At the PBEsol level, Ni5Al3 (Im-3m) shows a formation energy per atom of -0.54 eV atom⁻¹. According to LDA, Rh2Ni3 (Immm) (-0.5% biaxial strain in the (100) plane) has a computed band gap of 0.00 eV.